{"formula": "tetragonal Pt₃MnSr₂As₄", "sg": "P4̄m2, #115", "xc": "r²SCAN", "electronic DOS at the Fermi energy [per eV per atom]": 0.28}
{"formula": "tetragonal Ru₄CaB₄", "sg": "P4₂/n, #86", "xc": "r²SCAN", "electronic DOS at the Fermi energy [per eV per atom]": 0.81}
{"formula": "hexagonal GaInTi₄N₂", "sg": "P6̄m2, #187", "xc": "r²SCAN", "electronic DOS at the Fermi energy [per eV per atom]": 0.45}
{"formula": "Ba3NiAu", "sg": "C2/m", "xc": "r2SCAN+rVV10", "electronic DOS at the Fermi energy [per eV per atom]": 0.79}